First-principles data

Within M06, ordered In0.25Ga0.25Al0.5P0.5Sb0.5 (space group P2) (+2.4% biaxial strain in the (001) plane) is found to have a calculated E_gap of 1.21 eV. Cr2Mn3Al (space group P4/mmm) was studied in revTPSS, where its V/N equals 11.1 Å3/atom. RbCdTlCl6 (space group P312) was studied in DFT-PBEsol, where its total (electronic + ionic) dielectric constant equals 7.3. Ca2LaTaO6 (space group R-3) (-1.6% biaxial strain in the (0001) plane) was studied in DFT-r2SCAN, where its V/N equals 14.2 Å3/atom. MoAs2 (space group C2/m) (at 5 GPa) was studied in vdW-DF2, where its calculated E_gap equals 0.00 eV. As measured, MoAs2 (C2/m) at ambient pressure has a band gap of 0 eV (a metal, no gap). Mg3MoAs4 (space group Pmn21) was studied in DFT-r2SCAN (remark: without LO-TO splitting), where its highest Γ-point phonon frequency equals 316 1/cm. Na2PbOTe (space group P4/mmm) was studied in vdW-DF2, where its minimum optical phonon frequency ω_min at the Γ point (imaginary modes negative) equals -169.2 1/cm, its E_onset (α = 10 μm⁻¹) equals 1.115 eV, its reflectance at 589 nm equals 49.43 %, its optical constant n at 589 nm equals 4.423, its imaginary part of the refractive index at 589 nm equals 2.362 and its optical constant n at 193 nm equals 1.387. Within OFR2, CuAgBr2Cl2 (space group C2) (remark: not the ground state; doubtful: it includes the strain energy of another functional's geometry) is found to have a formation energy from the elements of -0.50 eV/atom. Within RPA@r²SCAN, HfZn3 (space group Pm-3m) is found to have a formation energy from the elements of -0.16 eV/atom. LuCo3B2 (space group P6/mmm) was studied in DFT-r2SCAN, where its intrinsic resistivity at 300 K equals 16.1 μΩ cm. Within vdW-DF-cx, AuAgSn4 (space group P2/m) (remark: without LO-TO splitting) is found to have a highest Γ-point phonon frequency of 150 1/cm. Within Stillinger-Weber (force field), ordered Zn0.5Cd0.25Hg0.25S0.75Se0.25 (space group Pm) (+1.2% biaxial strain in the (001) plane) (remark: without LO-TO splitting) is found to have a highest Γ-point phonon frequency of 431 1/cm. Within DFT-PBEsol, Mg5ZnO6 (space group P4/mmm) (at 6 GPa) is found to have a V/N of 9.1 Å3/atom. SiP (space group R3m) (at 1 GPa) was studied in r²SCAN+D3(BJ), where its relative volume change equals -2.870 %. Within DFT-r2SCAN, CuF3 (space group P6322) is found to have a V/N of 10.6 Å3/atom. Within DFT-r2SCAN, Nb3Al5 (space group Cmmm) is found to have a density of states within about 0.2 eV of the Fermi energy of 0.455 states/eV per atom, a Hill-averaged shear modulus G_H of 78.11 GPa, a VRH Young's modulus of 198.4 GPa, a Poisson's ratio (Hill) of 0.270, a polycrystalline longitudinal elastic wave velocity v_l of 6.851 km s⁻¹ and a transverse wave speed c_T in a polycrystalline solid of 3.845 km s⁻¹.